r2SCAN+SOC gives Ru2RhNiAl4 in Pmm2 (uniaxial strain ∥ [100]: -1%) a volume per atom of 12.8 Å³ per atom. DFT (PBEsol) predicts that Ca6HfS8 in Fm-3m has a mean electronic dielectric constant ε∞ of 5.294, a directionally averaged long-wavelength refractive index of 2.301 and a birefringence (ne − no) of 0.000. r2SCAN+SOC predicts that ZrVC in P21/m has a volume per atom of 14.3 Å³ per atom. PET-MAD-S 1.6 (machine-learned potential) predicts that In3Ga3As4Sb2 in P3m1 has a lowest zone-center optical phonon frequency (negative if imaginary) of 27.63 cm^-1. DFT (PBEsol) gives BeHgS2 in P-4m2 a bulk modulus K of 77 GPa. r2SCAN+SOC predicts that La3LuN2Se2F2 in Cm has an E_form of -2.63 eV/atom. DFT (PBEsol) gives CuAl2-type CuIn2 an electronic density of states near the Fermi level (within about 0.2 eV) of 0.363 states/eV per atom. r2SCAN+D3(BJ)-ATM predicts that ScLu2AlO6 in C2/m has a volume per atom of 11.0 Å³ per atom. WC gives zircon-type bismuth vanadate (biaxially strained by +0.8% in the (001) plane) a calculated bandgap energy of 2.57 eV. hybrid DFT (HSE06) gives Cd3ZnSeTe3 in R3m (biaxially strained by -1.5% in the (10-10) plane) a calculated smallest direct gap of 1.265 eV, an E_strained − E_unstrained of 3.268 meV/atom and an average in-plane stress (σxx + σyy)/2 (tensile > 0) of -1.093 GPa. DFT (r2SCAN) gives AgHg2InSe2S2 in Cm an E_form of -0.37 eV/atom. hybrid DFT (HSE06) predicts that dinickel boride in I4/mcm (+2% equibiaxial strain in (001), other strain components zero) has an electronic density of states near the Fermi level (within about 0.2 eV) of 0.399 states/eV per atom, an E_strained − E_unstrained of 13.45 meV/atom and an average in-plane stress (σxx + σyy)/2 (tensile > 0) of 11.87 GPa. DFT (r2SCAN) gives CaAl2B2O7 in R32 (external pressure of 8 GPa) a volume per atom of 12.3 Å³ per atom. Stillinger-Weber (force field) gives Cd4SSe3 in P-4m2 a volume per atom of 26.9 Å³ per atom. DFT (r2SCAN) predicts that Al4SiGe3P4 in Cm (biaxially strained by +1% in the (001) plane) has a lowest zone-center optical phonon frequency (negative if imaginary) of 74.81 cm^-1. hybrid DFT (HSE06) gives rutile germanium dioxide (sheared by +4.5% between the [001] and [110] axes) (remark: doubtful: two programs disagree under PBEsol) a calculated bandgap energy of 3.80 eV. Experimentally, unstrained GeO2 (rutile, P42/mnm) has a band gap of 4.68 eV.